According to MACE-MPA-0 (machine-learned potential), Ag2 Be1 Ge1 O4 in I-4 has a single-crystal elastic constant C44 of 28.90 GPa, a Hill-averaged Poisson ratio of 0.372, a longitudinal sound speed in the polycrystalline material of 4.868 km s⁻¹, a v$_t$ (polycrystal) of 2.196 km s⁻¹ and a Debye temperature from elastic constants of 319.4 K.

At the r2SCAN level, Cs$_2$KAc$_3$Te$_6$ in C2/m shows a lowest zone-centre optic mode frequency (negative when imaginary) of 44.19 cm^-1, a relative permittivity ε$_r$ (electronic contribution, averaged over directions) of 5.033 and a n$_∞$ (orientational average) of 2.244.

According to optPBE-vdW, CoPtAl$_2$ in Pmc2$_1$ has an average volume per atom of 14 Å³/atom.

At the HSE06 level, Li$_2$ClBr in P-4m2 (P = 2 GPa) shows a computed band gap of 6.5 eV.